Compound; Space group; System; Functional; Remark; dε(0/-1)/dP, referenced to the VBM [meV/GPa]; Pressure coefficient of the depth of the (0/-1) charge transition level below the conduction band edge [meV/GPa]
α-quartz SiO2; P3221; C on O's site next to C on O's site, in its lowest form at each charge; r2SCAN; "depends on the cell's size; not checked against measurements"; 36; 57
rhombohedral lanthanum aluminate; -; Ca–vacancy defect pair (CaLa–VO), in its lowest form at each charge; r2SCAN; "rough, as the host's stress is far from linear; the pair may not be bound; its two charges lie on unlike sites or axes; not checked against measurements"; -1; -5